DFT results

1. tetragonal Rh5CoAl4 (#123): DFT-r2SCAN C13 164.6 GPa, C33 259.7 GPa, C44 124.7 GPa, maximum local spin moment 2.287 μ_B, ν_H 0.289, polycrystalline P-wave velocity 6.348 km/s